HSE06 gives VY3Na4O8 (space group C2/m, No. 12) a calculated VBM–CBM gap of 3.19 eV.